DFT results

Task: estimate the r2SCAN+rVV10 result for a top Al atom (originally bonded to 5 F) carrying 1 TMEDA (TMEDA = tetramethylethylenediamine) on surface site with coordination number 5 on α-AlF3(01-12) (in-plane supercell area: 1.92 nm2).
Answer: atomic charge of Al from Bader analysis 2.64 e, summed ligand Bader charge 0.14 e, outward displacement of the Al atom 0.40 Å, minimum Al-surface bond length 1.75 Å and number of remaining Al–surface bonds 5

Task: estimate the r2SCAN result for an Al dopant on a Ti site in tetragonal perovskite barium titanate (remark: the perfect host is probably unstable at 0 K).
Answer: Q_Bader(Al), q = +1 2.59 e and Q_Bader(Al), q = -1 2.58 e